Computed values

formula; space group; case; theory; result; experiment
Ca2Pt2AlH2; C2/c; treated as non-magnetic; r2SCAN meta-GGA; volume per atom 19 Å3/atom; -
praseodymium disilicide (PrSi2); I41/amd; -; DFT (PBE); incompressibility 80 GPa; -
LiV3O6; R3; -; r2SCAN meta-GGA; "D_calc 4.45 g cm⁻³; energy of cohesion 5.87 eV/atom; N(EF) 0.429 per eV per atom"; -
Rb3Cu4O8; P-1; -; r2SCAN meta-GGA; E_form -1.0 eV/atom; -
KAuTe2; P4/mbm; -; r2SCAN meta-GGA; E_form -0.6 eV/atom; -
Li2Y2MoO5; C2/c; -; r²SCAN+U; calculated E_gap 2.1 eV; -
Ni5V2O8F4; P-1; -; r2SCAN meta-GGA; "D_calc 4.75 g cm⁻³; energy of cohesion 5.13 eV/atom"; -
silica (SiO2); P61; -; r2SCAN meta-GGA; E_form -3.0 eV/atom; SiO2 (phase not stated): formation enthalpy = -910.9 kJ/mol, or -3.147 eV/atom (298 K)
KCuPo; P63/mmc; -; DFT (PBE); volume per atom 32 Å3/atom; -
CeFe8Ni4; C2/m; -; r2SCAN meta-GGA; "largest local moment 2.96 μB; saturation magnetization 1.63 T; magnitude of the spin polarization at the Fermi level 44 %"; -
Ni6ZnSn; Fm-3m; -; r2SCAN meta-GGA; "shear modulus G 84 GPa; Young's modulus of elasticity 220 GPa"; -
filled skutterudite KFe4Sb12; -; -; r2SCAN meta-GGA; volume per atom 23 Å3/atom; -